Computed values

| formula | symmetry | case | method | remark | isotropic ⁶⁹Ga hyperfine coupling a [MHz] | axial ⁶⁹Ga hyperfine coupling b (A∥ = a + 2b) [MHz] |
|---|---|---|---|---|---|---|
| hexagonal gallium nitride | - | cadmium-boron pair (Cd_Ga–B_Ga), charge 0, spin 1/2, about C1 symmetry, nucleus: Ga with 4 N at 1.91 to 2.04 Å, 2.04 Å from the atom with the most spin | DD-PBE0 on HSE06 geometries | the isotropic part lacks core polarization | -74.1 | -1.61 |
| beta-Ga2O3 | C2/m | Ge on Ga's site next to Zn on Ga's site, charge +1, spin 1/2, on the Ga site with 4 O at a mean 1.84 Å and the Ga site with 4 O at a mean 1.84 Å, about C1 symmetry, nucleus: Ga with 4 O at 1.83 to 1.87 Å, 3.27 Å from the atom with the most spin | DD-PBE0 on HSE06 geometries | the isotropic part lacks core polarization | -27.0 | 0.48 |